Computed values

Within revTPSS, Tl₃TaSe₄ (I4̄3m) (at the lattice parameters of Tl₃VSe₄) is found to have a harmonic mean of the directional hole effective masses of 0.704 m0.
Within DFT-PBEsol, HfSiC₂ (Cm) is found to have a harmonic mean of the directional hole effective masses of 1.418 m0.